1. BaRuGe3 (#107): r2SCAN meta-GGA plasma frequency 3.36 eV, rms Fermi velocity 4.19 ×10⁵ m/s, resistivity times mean free path 20.4 ×10⁻¹⁶ Ω m², lowest plasma frequency 3.35 eV, highest plasma frequency 3.37 eV, resistivity times mean free path along best axis 19.4 ×10⁻¹⁶ Ω m²
2. C10H12N2O3 (#4): r2SCAN+rVV10 electrons per atom (filled shells, N 2p) 3.9, band centre from the valence band top (filled shells, N 2p) -5.40 eV
3. K2IrBr2Cl4 (#139): r2SCAN+rVV10 calculated whole band gap of the insulating spin 1.97 eV
4. HfNb3Co8 (P3m1): r2SCAN meta-GGA states at the Fermi level 0.76 per eV per atom
5. Mg6RhCu2 (P-3m1): r2SCAN meta-GGA unscreened plasma energy of free electrons 6.51 eV, least unscreened plasma energy over polarisations 6.16 eV, lowest plasmon 12.43 eV, plasmonic quality −ε1/ε2 at 633 nm 0.80, sunlight absorbed by an opaque piece 25 %, daylight through a 10 nm film 23 %
6. Pd8SbAs2 (#12), 121Sb Mössbauer parameters: r2SCAN meta-GGA isomer shift against InSb (Sb) 1.61 mm/s, quadrupole coupling (Sb) 4.47 mm/s, field gradient Vzz (Sb) -10.2 ×10²¹ V/m², field gradient's asymmetry (Sb) 0.74
7. LiAgRuBr6 (P-31c): r2SCAN+rVV10 mean Bader charge (Li) 0.90 e, mean Bader charge (Ag) 0.59 e, mean Bader charge (Ru) 1.05 e, mean Bader charge (Br) -0.42 e
8. WAlP (#107): r2SCAN meta-GGA bulk modulus 187 GPa